Calculated properties

1. trisilylamine adsorbed on amorphous HfO2 with 6.7 F per nm², coverage 0.84 per nm², intact: r²SCAN+rVV10 (remark: not checked against measurements; one small patch, and a learned potential made the glass; the surface is metastable, as it has a lower form) adsorption energy (negative if bound) -1.08 eV
2. a-In–Ga–Zn–O with cation ratio In:Ga:Zn = 1:3:2, Zn atom (bonded to 4 O and 1 H; to 4 O without the defect; 1.72 Å from the defect) at interstitial H (charge -1; as H on metal; nearest metals Zn at 1.7 Å, Zn at 1.7 Å, Ga at 2.6 Å, Ga at 3.0 Å and Zn at 3.6 Å): LAK on r²SCAN geometries (remark: such values missed their lab check; a learned potential made the glass; usually not the lowest form at this charge) quadrupole coupling C_Q of ⁶⁷Zn 30.5 MHz
3. gaseous CoH(iPr-amd)⁺, quintet, cation of: (N,N'-diisopropylacetamidinato)hydridocobalt: r²SCAN-D4//ωB97X-D3(BJ) (remark: the triplet is spin-contaminated, so the true gap may differ much; a ground state's spin is unsure) electronic energy of the triplet relative to the quintet 0.21 eV
4. clean Si(111)-2×2 with adatoms, reaction H2Se(g) → SeH* + H* (dissociative adsorption; SeH goes to the Si adatom and H to the Si rest atom) at an adatom and the nearest rest atom (bare Si and bare Si), 1.54 nm² cell: r²SCAN+rVV10 (remark: this method missed its lab check on barriers; no saddle was found; the barrier from the intact adsorbed state is unknown) activation barrier (from the start of the path) 0.00 eV